Simulation summary

Crystal & Symmetry & System & Method & Remark & Result \\
\hline
PSeTi & - & film, in (001) orientation,, about 12 Å thick (on the ordered crystal's own axes), with Te for the outermost Se & SOGGA & - & calculated bandgap energy 0.00 eV \\
BLaPt₃ & No. 99 & Au_Pt (9-fold site), 8.33% Au & r2SCAN meta-GGA & - & lattice parameter a 4.050 Å; unit-cell parameter c 5.154 Å; ⟨d_NN⟩ at the dopant site 2.247 Å; volume change per atom 0.789 % \\
AlBaZn₂ & No. 166 & (11-20) surface plane, 8.8 Å film & HSE06 hybrid DFT & - & calculated bandgap energy 0.00 eV \\
AgBC₄N₄ & No. 215 & - & DFT-LDA & - & m_e* 2.93 m₀ \\
Co₂GaY₂ & No. 127 & neutral V_Co, 30-atom cell & HSE06 hybrid DFT & - & N(E) within ~0.4 eV of E_F 0.485 states/eV per atom; spin polarization near the Fermi level -13.85 %; total spin magnetic moment of the cell 11.14 μ_B; largest single-site spin moment (m_max) 1.790 μ_B \\
Al₅Fe₄Ir & - & film, in (110) orientation,, about 8 Å thick, with In for the outermost Al & DFT-LDA & - & N(E) within ~0.2 eV of E_F 0.870 states/eV per atom; spin polarization near the Fermi level -31.91 %; largest single-site spin moment (m_max) 1.991 μ_B \\
BaBi₂NiO₁₂SrTe₂ & No. 146 & - & N12-SX & - & magnetization M 0.11 μ_B/atom \\
InPSr & No. 156 & - & DFT (PBEsol) & - & calculated largest energy gap near the Fermi level 0.586 eV; calculated HOMO-LUMO energy gap ΔE_HL 0.586 eV \\
GaMnNi₂ & No. 139 & (100) surface plane, 3.7 Å film & MS0 & - & work function 4.26 eV \\
IrPtRh₂ & No. 166 & - & mBEEF & doubtful: it includes the strain energy of another functional's geometry & E_f -0.02 eV atom⁻¹ \\
CrPt₆Sb & No. 123 & neutral V_Cr, 32-atom cell, from the pure elements & HSE06 hybrid DFT & doubtful: it includes the strain energy of another functional's geometry & defect formation energy 2.12 eV \\
Br₆GeSbTl & No. 149 & (11-20) surface plane, 3.6 Å film & N12 & doubtful: it includes the strain energy of another functional's geometry & surface formation energy 0.05 J/m^2 \\
AgGe₂Hf & No. 129 & (101) surface plane, 3.6 Å film & r²SCAN+rVV10 & - & N(E) within ~0.2 eV of E_F 0.587 states/eV per atom \\
Ge8S3Te5 & Cm & neutral Li interstitial, 32-atom cell, from the pure elements & DFT (PBEsol) & - & defect formation energy -0.39 eV \\
Ge₂S₂Se₆SnZr & No. 1 & - & rev-vdW-DF2 & doubtful: the cell and its end members may not have kept one structure & formation energy referenced to the Cm phases of GeSnSSe₃ and GeZrSSe₃ 14.73 meV atom⁻¹ \\
Mo₂NbS₁₀W₂ & No. 8 & - & rVV10 & - & N(E) within ~0.4 eV of E_F 0.266 states/eV per atom \\